* alpha-Al2O3, substitutional C on the O site next to substitutional Y on the Al site, charge 0, spin 1, about C1 symmetry, nucleus: O with 3 Al at 1.83 to 2.02 Å and 1 Y at 2.26 Å, 2.69 Å from the atom with the most spin: DD-PBE0 on HSE06 geometries ¹⁷O isotropic hyperfine coupling constant -13.0 MHz, ¹⁷O anisotropic HFCC A_aniso (A∥ = A_iso + 2A_aniso) -4.32 MHz, ¹⁷O nuclear quadrupole coupling e²Qq/h 2.80 MHz, local spin population from Voronoi analysis 0.050 electrons
* monoclinic HfO2 (space group P21/c), C on O's site next to Sn on Hf's site, charge +1, spin 1/2, on the O site with 3 Hf at a mean 2.08 Å, about C1 symmetry, nucleus: O with 2 Hf at 1.99 to 2.10 Å and 1 Sn at 2.06 Å, 2.8 Å from the atom with the most spin: PBEsol on HSE06 geometries (remark: this charge is never the stable one) ¹⁷O isotropic hyperfine coupling constant -6.05 MHz, ¹⁷O anisotropic HFCC A_aniso (A∥ = A_iso + 2A_aniso) -3.83 MHz, ¹⁷O nuclear quadrupole coupling e²Qq/h -1.49 MHz, local spin population from Voronoi analysis 0.023 electrons